Calculations on amorphous indium gallium zinc oxide (In:Ga:Zn = 5:1:6 in atomic ratio) with interstitial oxygen with HSE06 (remark: a learned potential made the glass; not checked against measurements, and a related check on crystals missed) yield a standard deviation over sites of the transition level (0/-2) of 0.14 eV and a standard deviation over sites of the transition level above valence band (0/-2) of 0.13 eV. Calculations on an N atom (in C6H18AlN3; bonded to 2 C and Al, and to Si of the surface) of reacted Al(NMe2)3 (turned into C6H18AlClN3 (with Cl from the slab, on Si)) on 2×1-reconstructed Si(100) slab with both atoms of every dimer singly Cl-terminated (adsorbate coverage of 0.85 per nm²) with HSE06 ΔSCF on r²SCAN+rVV10 geometries (remark: not checked against measurements; other products may be lower) yield a core-level N 1s binding-energy shift (relative to N bonded to 2 C and Al in gaseous Al(NMe2)3) of 1.21 eV. With binary-encounter-Bethe (BEB) theory on G0W0 levels//ωB97X-D3(BJ), we obtain for gaseous RuHF (name: fluorohydridoruthenium) (remark: not checked against measurements; a ground state's spin is unsure) an electron-impact ionization rate coefficient (Maxwellian electrons, kT = 2 eV) of 1.8e-16 m³/s, an electron-impact ionization rate coefficient (Maxwellian electrons, kT = 3 eV) of 1.5e-15 m³/s, an electron-impact ionization rate coefficient (Maxwellian electrons, kT = 5 eV) of 9.9e-15 m³/s and an electron-impact ionization rate coefficient (Maxwellian electrons, kT = 10 eV) of 5e-14 m³/s. With harmonic transition-state theory on rev-vdW-DF2, we obtain for the reaction RhCl(PF3)2* → RhCl(PF3)* + PF3* on Rh(111) precovered with 11.4 Al per nm² (1.57 nm² cell) (remark: this method missed its lab check on clean surfaces' barriers; the surface itself rearranges; the layer rearranges into a lower form than its reference; an adsorbed state may be short-lived; it may split as it lands; counts from the reactant's rearranged layer; the top may be too high, as its layer is in a higher form than the reactant's; the search may have missed a lower arrangement of the layer; may be too fast, as any rise to the separated fragments isn't counted) a log10 of the forward rate constant in s⁻¹ (200 °C) of 1.7, a log10 of the forward rate constant in s⁻¹ (300 °C) of 3.8 and a log10 of the forward rate constant in s⁻¹ (400 °C) of 5.2. Calculations on an O atom (bonded to C, and to Al of the surface; O-C 1.33 Å, O-surface Al 1.77 Å; one of 2 alike) of intact adsorbed Mo(CO)6 on bare, unpassivated (101̄0) AlN (adsorbate coverage of 1.08 per nm²) with HSE06 ΔSCF on r²SCAN+rVV10 geometries (remark: its lab check passed, but had no case like this; a bond of the surface opens) yield a core-level O 1s binding energy (from the vacuum level of the adsorbate-free surface, calibrated to one measured line) of 535.92 eV. With r²SCAN, we obtain for cubic Al-Sc compound Al₃Sc (space group No. 221) (Cu3Au-type (L1_2), tensile loading in the [210] direction, zero transverse and shear stresses) (remark: not checked against measurements) an engineering tensile strain at the peak stress of 17.5 %. Calculations on an yttrium-for-hafnium substitution adjacent to a nitrogen-for-oxygen substitution in tetragonal HfSiO₄ (space group No. 141) (charge 0, spin 1, about Cs symmetry, nucleus: O with 1 Si at 1.60 Å and 2 Hf at 2.12 to 2.27 Å, 2.7 Å from the atom with the most spin, mean of 2 alike) with PBEsol on HSE06 geometries yield an isotropic ¹⁷O hyperfine coupling a of -1.00 MHz, an axial ¹⁷O hyperfine coupling b (A∥ = a + 2b) of -3.84 MHz and a net spin on the atom (in its Voronoi cell) of 0.046 electrons. Calculations on an O atom (bonded to 2 In and 1 Ga; 2.35 Å from the defect) at interstitial H (charge -1; as a hydroxyl; nearest metals Ga at 2.4 Å, Ga at 2.5 Å, In at 2.6 Å, In at 2.9 Å and Ga at 3.3 Å) in amorphous In-Ga-Zn oxide (In:Ga:Zn = 3:2:1) with HSE06 on r²SCAN geometries (remark: such values missed their lab check; a learned potential made the glass; metals trap two of the electrons, and in HSE06 such forms are almost never as stable as charge +1) yield a quadrupole coupling C_Q of ¹⁷O of -4.68 MHz. Calculations on the reaction SiH3N(CH3)2* → N(CH3)2* + SiH3* on Co/Si-terminated CoSi(100) precovered with 1.9 (Cp) per nm² (1.56 nm² cell) with r²SCAN+rVV10//rev-vdW-DF2 (remark: the same calculation in rev-vdW-DF2 missed its lab check on clean surfaces' barriers; the slab's lower magnetic state isn't used; the clean surface's cell may differ in width) yield an energy of the transition state less that on the clean surface, both relative to the gas of 0.26 eV. With r²SCAN molecular dynamics, we obtain for the recoil ejection of Hf from the surface of rearranged form of bare monoclinic HfO2(001) (kick along the outward normal to the Hf atom, which has 5 Hf-O bonds to the surface and lies 0.92 Å below the highest atom, 1.06 nm² cell at 0 K, one trajectory after a recoil of 15.09 eV, the departing fragment being the kicked atoms with any ligands that hung on them, less any that have broken away) (remark: may be off, as the trajectory didn't conserve energy well) a magnetic moment within the departing fragment's atomic spheres (at 136.87 fs) of 0.00 μB, a magnetic moment within the departing fragment's atomic spheres (at 174.1 fs) of 0.00 μB and a magnetic moment within the departing fragment's atomic spheres (at 217.67 fs) of 0.00 μB. With r²SCAN+rVV10, we obtain for SiMe3Cl adsorbed on hydroxylated α-Al2O3(1-102), with 4.1 terminal OH and 4.1 bridging OH per nm² (coverage 0.82 per nm², reacted: split into SiC3H9 (on O) and Cl (on Al), 1 Si-Cl bond opened) (remark: not checked against measurements; other products may be lower) a reactive adsorption energy from the gas (negative if exothermic) of -1.82 eV. With RPBE//rev-vdW-DF2, we obtain for the reaction Ni(acac)2* → Ni(acac)* + acac* on Al/Ni-terminated NiAl(110) precovered with 3.0 C2H5 per nm² (1.64 nm² cell, acac: acetylacetonate) (remark: the path may rise further; only an estimate, as no saddle converged; the reactant is unbound in this method, so this means little) an activation barrier from the adsorbed reactant of 0.90 eV.